r2SCAN+rVV10 gives a surface Ir atom (bonded to 9 Ir, and to Cl and W of the adsorbate; 0.1 Å above the adsorbate-free surface's top heavy atom) beside the adsorbed product of the step WCl5 → WCl4* + Cl* on pristine Ir(111) (adsorbed at an areal density of 0.98/nm²) (remark: the product may have lower forms) a minimum bond distance r$_{min}$(Ir–Ir) of 2.65 angstrom, an upper end of the Ir–Ir bond-length range of 2.82 angstrom, an iridium–chlorine bond distance to the adsorbate of 2.45 angstrom and an iridium–tungsten bond distance to the adsorbate of 2.77 angstrom.